First-principles data

r2SCAN molecular dynamics gives one impact of a neutral 15 eV Ar atom on p(2×2) buckled-dimer model of the bare Si$_{0.5}$Ge$_{0.5}$(100) surface (incident along the normal, aimed at a point 0.1 Å from the highest atom, which is Ge, on a line that passes 0.09 Å from Ge at the top and 1.84 Å from Ge 1.7 Å below the top, slab at 0 K) (remark: one trajectory, not a mean) a minimum projectile–Ge separation during the impact of 1.64 angstrom, a highest single-atom silicon recoil energy in the target of 2.56 eV and a highest single-atom germanium recoil energy in the target of 11.76 eV. r2SCAN molecular dynamics predicts that the recoil ejection of HfF from the surface of originally bare monoclinic HfO$_2$(-111) to which HF has been added at 3.1 per nm² (single-trajectory MD, 25.49 eV recoil of the whole HfF group along the outward surface normal, 5 Hf-O bonds to the surface, Hf 2.23 Å below the highest atom, 1.31 nm² cell, 0 K, departing fragment including ligands taken along by the kicked atoms and excluding any that broke off) has a restoring (binding) force on the ejecting fragment at 97.3 fs of 2.58 eV/Å, a restoring (binding) force on the ejecting fragment at 119.8 fs of 2.06 eV/Å, a restoring (binding) force on the ejecting fragment at 143.8 fs of 1.45 eV/Å, a restoring (binding) force on the ejecting fragment at 172.3 fs of 2.50 eV/Å, a restoring (binding) force on the ejecting fragment at 202.3 fs of 1.87 eV/Å and a restoring (binding) force on the ejecting fragment at 239.8 fs of 0.83 eV/Å. harmonic transition-state theory on rev-vdW-DF2 gives the reaction AlH3(N(CH3)3)* → AlH2(N(CH3)3)* + H* on Al-terminated Al3Ti(110) precovered with 7.1 Br per nm² (surface cell area 1.4 nm²) (remark: this method missed its lab check on clean surfaces' barriers; the layer has a lower arrangement that the search missed; the surface itself rearranges; the layer rearranges into a higher form than its reference, and a lower one may exist; the search may have missed a lower arrangement of the layer; may include a further rebuilding of the surface; may be too fast, as any rise to the separated fragments isn't counted) a common logarithm of the reaction probability per surface collision from the gas phase at 300 °C, layer blocking not included of 0.0. LAK on r2SCAN geometries predicts that F-43m BAs with [Be_B] = 1.1×10²¹ cm⁻³ (3.12% of B sites) (neutral dopants arranged periodically, fixed undoped r2SCAN cell, without spin-orbit interaction) (remark: the same calculation in HSE06 missed its lab check) has a computed Δ(E$_C$ − E$_V$) of the pristine host with the same density p of jellium-compensated holes of 0.018 eV, an optical effective mass of the undoped host with the same number of holes in a jellium background of 0.358 m_e and an unscreened plasma energy E$_p$ of the host crystal with the same hole density compensated by jellium instead of dopant ions of 2.10 eV.